Formula & Space group & System & Method & Remark & [ρ(B) − ρ(0)]/ρ(0) (orbital, B ⊥ J, mean of three axes, Bλ = 100 T nm) [%] & [ρ(B) − ρ(0)]/ρ(0) (orbital, B ⊥ J, mean of three axes, Bλ = 1000 T nm) [%] & Orbital magnetoresistance with field parallel to current (average of three axes, B times mean free path = 100 T nm) [%] & Orbital magnetoresistance with field parallel to current (average of three axes, B times mean free path = 1000 T nm) [%] \\
\hline
Re$_{2}$BiO$_{6}$ & C2/c, no. 15 & structure optimized with r2SCAN, axes chosen so that a > c > b & HSE06 + Boltzmann transport with a constant mean free path & not checked against measurements & 1.5 & 46 & 0.70 & 15 \\
S-phase MgCuAl$_{2}$ & - & structure optimized with r2SCAN, axes chosen so that b > c > a & HSE06 + Boltzmann transport with a constant mean free path & not checked against measurements & 2.0 & 36 & 1.0 & 17 \\
ThCr2Si2-type Co$_{2}$ScSi$_{2}$ & - & after r2SCAN structural relaxation & r2SCAN + Boltzmann transport with a constant mean free path & not checked against measurements & 0.36 & 14 & 0.16 & 9.0 \\
RuYB$_{2}$ & Pnma, no. 62 & structure optimized with r2SCAN, axes chosen so that c > a > b & LAK + Boltzmann transport with a constant mean free path & not checked against measurements & 2.0 & 62 & 1.0 & 19 \\
YCoIn5 & P4/mmm & r2SCAN structure & r2SCAN + Boltzmann transport with a constant mean free path & not checked against measurements & 1.8 & 43 & 0.48 & 9.6 \\
hexagonal CuSe & - & after r2SCAN structural relaxation & PBEsol + Boltzmann transport with a constant mean free path & not checked against measurements & 0.98 & 32 & 0.29 & 3.9 \\
Ir$_{3}$ScB & Pm-3m, no. 221 & after r2SCAN structural relaxation & HSE06 + Boltzmann transport with a constant mean free path & not checked against measurements & 0.33 & 19 & 0.33 & 18 \\
ZrGe$_{2}$ & Cmcm, no. 63 & structure optimized with r2SCAN, axes chosen so that b > a > c & r2SCAN + Boltzmann transport with a constant mean free path & not checked against measurements & 3.0 & 74 & 1.7 & 38 \\
Hg$_{3}$Ca & P6$_{3}$/mmc, no. 194 & after r2SCAN structural relaxation & PBEsol + Boltzmann transport with a constant mean free path & not checked against measurements & 4.7 & 79 & 2.6 & 38 \\
OsMo$_{2}$B$_{2}$ & Pnnm, no. 58 & structure optimized with r2SCAN, axes chosen so that b > a > c & PBEsol + Boltzmann transport with a constant mean free path & not checked against measurements & 3.7 & 69 & 2.0 & 28 \\
IrLaP & I4$_{1}$md, no. 109 & after r2SCAN structural relaxation & r2SCAN + Boltzmann transport with a constant mean free path & not checked against measurements & 2.0 & 48 & 0.55 & 11 \\
YNi2 & Fd-3m & r2SCAN structure & LAK + Boltzmann transport with a constant mean free path & not checked against measurements & 2.7 & 62 & 0.80 & 14 \\
PtBaAs$_{2}$ & Cmcm, no. 63 & structure optimized with r2SCAN, axes chosen so that b > a > c & PBEsol + Boltzmann transport with a constant mean free path & not checked against measurements & 2.3 & 58 & 1.3 & 27 \\
CaMo6S8 & R-3 & r2SCAN structure & r2SCAN + Boltzmann transport with a constant mean free path & not checked against measurements & 1.5 & 45 & 0.81 & 23 \\
AuTe2Cl & Cmcm & r2SCAN structure, axes a < c < b & HSE06 + Boltzmann transport with a constant mean free path & not checked against measurements; without dispersion, so weakly bound layers or chains may lie too far apart; its Fermi surface is small, so slight doping could change this greatly & 7.0 & 340 & 2.2 & 24 \\
parkerite-type Bi$_{2}$Rh$_{3}$S$_{2}$ & - & r2SCAN-optimized geometry, lattice parameters a > b > c & r2SCAN + SOC + Boltzmann transport with a constant mean free path & not checked against measurements & 1.4 & 55 & 0.56 & 14 \\
Ca2Os3B5 & C2 & r2SCAN structure, axes b < c < a & LAK + Boltzmann transport with a constant mean free path & not checked against measurements & 0.68 & 22 & 0.59 & 24 \\
Rh$_{3}$YSi$_{2}$ & P6/mmm, no. 191 & after r2SCAN structural relaxation & r2SCAN + SOC + Boltzmann transport with a constant mean free path & not checked against measurements & 1.7 & 31 & 0.61 & 12 \\
gamma′-AlPt$_{3}$ & - & after r2SCAN structural relaxation & LAK + Boltzmann transport with a constant mean free path & not checked against measurements; the lattice has imaginary phonons at 295 K in one or more functionals & 0.69 & 31 & 0.51 & 23 \\
D011 NiAl$_{3}$ & - & structure optimized with r2SCAN, axes chosen so that b > a > c & PBEsol + Boltzmann transport with a constant mean free path & not checked against measurements & 2.9 & 59 & 1.8 & 27 \\
NiTe & R-3m, no. 166 & after r2SCAN structural relaxation & r2SCAN + Boltzmann transport with a constant mean free path & not checked against measurements; without dispersion, so weakly bound layers or chains may lie too far apart & 0.57 & 20 & 0.23 & 8.2 \\
BaLiGe$_{2}$ & Pnma, no. 62 & structure optimized with r2SCAN, axes chosen so that c > a > b & r2SCAN + SOC + Boltzmann transport with a constant mean free path & not checked against measurements & 3.0 & 78 & 0.39 & 4.9 \\
B11 AuTi & P4/nmm, no. 129 & after r2SCAN structural relaxation & LAK + Boltzmann transport with a constant mean free path & not checked against measurements & 0.24 & 15 & 0.091 & 3.9 \\
Heusler Ni2HfAl & Fm-3m & r2SCAN structure & LAK + Boltzmann transport with a constant mean free path & not checked against measurements & 1.2 & 37 & 0.62 & 9.7 \\
Sn$_{4}$Pd & Ccce, no. 68 & structure optimized with r2SCAN, axes chosen so that b > a > c & PBEsol + Boltzmann transport with a constant mean free path & not checked against measurements & 6.2 & 140 & 2.6 & 33 \\
Sn$_{2}$Ni$_{2}$La & P4/nmm, no. 129 & after r2SCAN structural relaxation & HSE06 + Boltzmann transport with a constant mean free path & not checked against measurements & 2.1 & 49 & 0.75 & 11 \\
m-TaS$_{3}$ & - & structure optimized with r2SCAN, axes chosen so that c > a > b & PBEsol + Boltzmann transport with a constant mean free path & not checked against measurements; without dispersion, so weakly bound layers or chains may lie too far apart & 2.7 & 150 & 0.71 & 22 \\
Ru$_{3}$LuB$_{2}$ & P6/mmm, no. 191 & after r2SCAN structural relaxation & HSE06 + Boltzmann transport with a constant mean free path & not checked against measurements & 1.0 & 30 & 0.44 & 13 \\
NiCaN & P4$_{2}$/mmc, no. 131 & after r2SCAN structural relaxation & HSE06 + Boltzmann transport with a constant mean free path & not checked against measurements & 0.76 & 27 & 0.55 & 6.1 \\
WC-type TaN & - & after r2SCAN structural relaxation & HSE06 + Boltzmann transport with a constant mean free path & not checked against measurements; its Fermi surface is small, so slight doping could change this greatly & 2.0 & 160 & 0.036 & 0.70 \\
Al$_{5}$Mo & P6$_{3}$22, no. 182 & after r2SCAN structural relaxation & HSE06 + Boltzmann transport with a constant mean free path & not checked against measurements & 0.65 & 20 & 0.17 & 6.6 \\
Cu$_{4}$KSe$_{3}$ & P4/mmm, no. 123 & after r2SCAN structural relaxation & r2SCAN + Boltzmann transport with a constant mean free path & not checked against measurements & 0.97 & 42 & 0.33 & 5.1 \\